Calculations on CaFe3O4 in I-42m, no. 121 with DFT-r2SCAN yield a mass density of 4.79 g/cm^3, a signed distance to the hull of all other phases (positive above) of 159 meV/atom and a crystal binding energy relative to isolated atoms of 5.17 eV atom⁻¹.
With DFT-r2SCAN, we obtain for ErFe4Ge2 in P42/mnm, no. 136 (remark: 4f moments left out) a total magnetic moment per atom of 1.41 μ_B/atom.
Calculations on Ni7Ge in Fm-3m, no. 225 with DFT-r2SCAN yield a mass density of 9.28 g/cm^3, a signed distance to the hull of all other phases (positive above) of 21 meV/atom, a crystal binding energy relative to isolated atoms of 4.66 eV atom⁻¹ and a DOS at E_F of 0.85 per eV per atom.
Calculations on Co2AlGe in P-6m2, no. 187 with DFT-r2SCAN yield a total magnetic moment per atom of 0.00 μ_B/atom.
Calculations on Hf3IrC2 in Cmcm, no. 63 with DFT-r2SCAN yield a ΔH_f of -0.92 eV atom⁻¹.
With r²SCAN+U, we obtain for Mn4Al2B4PoO12 in I-42m an average volume per atom of 12.2 Å3/atom.
With PBEsol+DMFT at 600 K with a fixed double counting, paramagnetic, we obtain for In2Zr3TiS8 in R-3m (double counting: fixed, bands: pbesol, kelvin: 600) a paramagnetic DMFT band gap of 0.0 eV, a mass enhancement m*/m from DFT+DMFT of 1.40, a γ_DMFT per f.u. of 23.9 mJ/(mol K²), a largest PM-state long-lived site magnetic moment along one axis calculated with DMFT of 0.60 Bohr magnetons and a largest DMFT instantaneous on-site magnetic moment (z component) of 1.58 Bohr magnetons.
Calculations on the (0001) surface of Y2Mn3Ga in R-3m with DFT-r2SCAN yield a work function of 3.05 eV.
With r²SCAN+rVV10, we obtain for GaCrGeS5 in P3m1, no. 156 (remark: the magnetic order is undecided) a highest magnetic moment on any atom of 2.58 Bohr magnetons, a μ_0M_s of 0.16 T, an absolute spin polarisation at the Fermi level of 65 % and an energy gain of the FM state over the most stable alternative spin configuration of 0.0 meV per magnetic atom.
With DFT-HSE06, we obtain for Ba2LuO3(O2) in P21/c, no. 14 a calculated band gap of 2.52 eV.
With r²SCAN+rVV10, we obtain for BeB10CAs2 in Cm a mass density of 3.58 g/cm^3, a signed distance to the hull of all other phases (positive above) of 151 meV/atom and a crystal binding energy relative to isolated atoms of 5.83 eV atom⁻¹.
Calculations on BaCoInO4 in P1, no. 1 with r²SCAN+U yield an average volume per atom of 13.4 Å3/atom.
With r²SCAN+rVV10, we obtain for NiTiB6N6F6 in P312, no. 149 a calculated band gap of 0.35 eV.
With DFT-r2SCAN, we obtain for MgBeO2 in P3m1, no. 156 a total magnetic moment per atom of 0.00 μ_B/atom.
Calculations on Mg3Ti2O6 in C2/m, no. 12 with r²SCAN+U yield a mass density of 3.95 g/cm^3 and a signed distance to the hull of all other phases (positive above) of 173 meV/atom.
Calculations on RbPbCl3 in Cm, no. 8 with r²SCAN+rVV10 yield a total magnetic moment per atom of 0.00 μ_B/atom.